With r²SCAN, we obtain for KNaOsO$_4$ (space group No. 82) a calculated band gap of 1.47 eV.

Calculations on SrLaN$_4$ (space group No. 5) with r²SCAN yield a reflectance (450 nm) of 36 %, a reflectance (550 nm) of 56 %, a reflectance (633 nm) of 63 % and a reflectance (650 nm) of 63 %.

Calculations on MgTi4O8 (space group P1) with HSE yield a calculated band gap of 1.52 eV.

With r²SCAN, we obtain for ZrAu2 (space group P6/mmm) an interband ε2 (3 eV) of 11 and an interband ε2 (5 eV) of 8.7.